First-principles data

Formula; System; Theory; Remark; Si 2p BE shift (zero at the mean line inside defect-free Si) [eV]
SiO2-covered Si(001) (model #2); "Si atom (bonded to 1 O at 1.71 Å and 3 Si at 2.33 to 2.41 Å; 4.4 Å from the defect's centre; 2.7 Å into the Si from the interface) at a regular Si-Si bond with added H (charge +1; 1.9 Å into the Si from the interface) in a stack"; HSE06 ΔSCF; "atoms' shifts narrowly missed their lab check; one small model of the interface; the frozen core made Si's shifts 12% too large in test molecules"; 1.42